First-principles data

r2SCAN+rVV10 run on As (01-12) contact to ZrS2 monolayer finished: vacuum level shift on adding the 2D layer = 0.740 eV
r2SCAN+rVV10 run on Pd (110) contact to ZrNCl monolayer finished: vacuum level shift on adding the 2D layer = -0.221 eV
r2SCAN+rVV10 run on monolayer TiS3 on 1T-TaS2 finished: vacuum level shift on adding the 2D layer = -0.073 eV
r2SCAN+rVV10 run on In (101) contact to α-In2Se3 monolayer (octahedral In down) finished: vacuum level shift on adding the 2D layer = -0.119 eV